Computed values

| crystal | space group | case | functional | remark | result |
|---|---|---|---|---|---|
| rhombohedral ordered HgS₀.₂₅Te₀.₇₅ | #160 | cell parameters taken from Cd₄STe₃ | HSE | - | N(E) within ~0.2 eV of E_F 0.032 states/eV per atom |
| MgSc2Cu | P4/mmm | - | LDA | doubtful: the average over energy may be far from the value at the Fermi level itself, and can even change the other way | N(E) within ~0.2 eV of E_F 0.935 states/eV per atom; average Fermi velocity 2.615 10⁵ m/s |
| hexagonal YPt₆B₂ | #191 | cell parameters taken from CaPt₆B₂ | GGA-PBEsol | - | N(E) within ~0.2 eV of E_F 0.290 states/eV per atom |
| orthorhombic Nb₂Pd₂LiAg | #38 | cell parameters taken from Zr₂Pd₂LiAg | GGA-PBEsol | - | N(E) within ~0.2 eV of E_F 0.814 states/eV per atom |
| CdI2-type vanadium ditelluride | - | under biaxial strain of -3% in the (0001) plane | HSE06+D3(BJ) | - | N(E) within ~0.2 eV of E_F 0.361 states/eV per atom; spin polarization near the Fermi level 44.26 %; largest atomic spin magnetic moment 1.839 μB; E_strain 12.12 meV atom⁻¹; half-trace of the in-plane stress tensor (compression negative) -2.914 GPa |
| tetragonal Ag₂ZnPbTe₄ | #82 | - | LDA | - | N(E) within ~0.2 eV of E_F 0.209 states/eV per atom |
| ScGe2InSe5 | P3m1 | on the lattice of ScGe2BiSe5 | rVV10 | - | N(E) within ~0.2 eV of E_F 0.380 states/eV per atom |
| Sc6Sn2N | Fm-3m | - | LDA | - | N(E) within ~0.2 eV of E_F 0.998 states/eV per atom |